Calculated properties

r2SCAN run on WMoHg2O8 (C2) finished: mean separation ⟨d⟩ between molybdenum and its 4 closest neighbors = 1.832 Å
r2SCAN run on Mo3FeLa2C4 (C222) finished: mean separation ⟨d⟩ between molybdenum and its 4 closest neighbors = 2.173 Å
r2SCAN run on WMo2N6 (C222) finished: mean separation ⟨d⟩ between molybdenum and its 4 closest neighbors = 1.836 Å